Compound	System	Functional	Remark	ΔE$_{B}$(Si 2p) referenced to the average line position inside the silicon [eV]
(110) silicon with a nitrided SiO$_{2}$ dielectric	Si atom (bonded to 4 O at 1.62 to 1.66 Å; 4.8 Å into the amorphous SiO2 from the interface) in a stack	HSE06 ΔSCF	atoms' shifts narrowly missed their lab check; one small model of the interface; the frozen core made Si's shifts 12% too large in test molecules; includes this model's interface dipole	4.00